Simulation summary

With r2SCAN+rVV10, we obtain for SrZn3O4 (P2/c) a total magnetic moment per atom of 0.00 μB/atom.
Calculations on AgInMn2Te4 (I-42m, No. 121) with r2SCAN+rVV10 yield a total magnetic moment per atom of 0.00 μB/atom.
Calculations on AgKMgO4Sn (P21/c, No. 14) with HSEsol yield a total magnetic moment per atom of 0.00 μB/atom.
Calculations on Au6KSb2 (P4/mmm, No. 123) with r2SCAN meta-GGA yield a total magnetic moment per atom of 0.00 μB/atom.
Calculations on GeO6Pb2 (P321, No. 150) with r2SCAN meta-GGA yield a total magnetic moment per atom of 0.00 μB/atom.
Calculations on Hg2Ir2O7 (Fd-3m, No. 227) with r2SCAN meta-GGA (remark: the magnetic order is undecided) yield a total magnetic moment per atom of 0.11 μB/atom.
With r2SCAN+rVV10, we obtain for Ge3Hf2Sb2TeZr (Pnma, No. 62) a total magnetic moment per atom of 0.00 μB/atom.
With r2SCAN+rVV10, we obtain for Cu4Ir8Te15 (P3m1, No. 156) a total magnetic moment per atom of 0.00 μB/atom.
With r2SCAN meta-GGA, we obtain for lithium zirconium nitride (Li2ZrN2) (P-3m1, No. 164) a total magnetic moment per atom of 0.00 μB/atom.
With r2SCAN meta-GGA, we obtain for CsPrO2 (P63/mmc) (remark: 4f moments left out) a total magnetic moment per atom of 0.00 μB/atom.
With r2SCAN+rVV10, we obtain for Al5As3Se3 (Pmc21) a total magnetic moment per atom of 0.00 μB/atom.
Calculations on Mg4InSbTe4 (Cmc21) with HSE06 hybrid DFT yield a total magnetic moment per atom of 0.00 μB/atom.
Calculations on C3In2O9 (R-3c, No. 167) with HSE06 hybrid DFT yield a total magnetic moment per atom of 0.00 μB/atom.
Calculations on O40Sn4Ti15W (P1, No. 1) with r2SCANh yield a total magnetic moment per atom of 0.00 μB/atom.
With r2SCAN meta-GGA, we obtain for Cu2Ni3 (C2/m, No. 12) (remark: the magnetic order is undecided) a total magnetic moment per atom of 0.00 μB/atom.
Calculations on CoSe (R3m) with r2SCAN meta-GGA yield a total magnetic moment per atom of 0.00 μB/atom.
Calculations on PdSeSr2 (R-3m, No. 166) with r2SCAN meta-GGA yield a total magnetic moment per atom of 0.00 μB/atom.
Calculations on F29Sb10 (Cm, No. 8) with r2SCAN+rVV10 yield a total magnetic moment per atom of 0.00 μB/atom.
Calculations on zinc-blende gallium antimonide (F-43m, No. 216) with r2SCAN meta-GGA yield a total magnetic moment per atom of 0.00 μB/atom.
Calculations on Al2LiMg2PTe4 (C2221, No. 20) with r2SCAN meta-GGA yield a total magnetic moment per atom of 0.00 μB/atom.
Calculations on Cu34Ga11Al6 (R3m) with DFT (PBEsol) yield a total magnetic moment per atom of 0.00 μB/atom.
With r2SCAN meta-GGA, we obtain for TaO(AsO4) (Cmc21) a total magnetic moment per atom of 0.00 μB/atom.
Calculations on Li6S2Te (Immm, No. 71) with HSE06 hybrid DFT yield a total magnetic moment per atom of 0.00 μB/atom.
With r2SCAN+rVV10, we obtain for Ca3TeO6 (R-3) a total magnetic moment per atom of 0.00 μB/atom.
Calculations on CoNi16O32Si7 (P1, No. 1) with r2SCAN+U yield a total magnetic moment per atom of 0.12 μB/atom.
Calculations on H6LaLiRb2 (Fm-3m, No. 225) with r2SCAN meta-GGA yield a total magnetic moment per atom of 0.00 μB/atom.
With r2SCAN meta-GGA, we obtain for CaSi8Te24Y7 (R3, No. 146) a total magnetic moment per atom of 0.00 μB/atom.
With r2SCAN meta-GGA, we obtain for CsHf2S6Ta (P63/mcm, No. 193) a total magnetic moment per atom of 0.00 μB/atom.
With r2SCAN meta-GGA, we obtain for AlMn4Sb2Sn2 (P2/m, No. 10) a total magnetic moment per atom of 0.00 μB/atom.
Calculations on HgBe4Te5 (I-4) with r2SCAN meta-GGA yield a total magnetic moment per atom of 0.00 μB/atom.
Calculations on GeO13Sc2Ti4 (Cm, No. 8) with r2SCAN meta-GGA yield a total magnetic moment per atom of 0.00 μB/atom.
Calculations on ordered BeSiAs0.5P1.5 (C2, No. 5) with r2SCAN meta-GGA yield a total magnetic moment per atom of 0.00 μB/atom.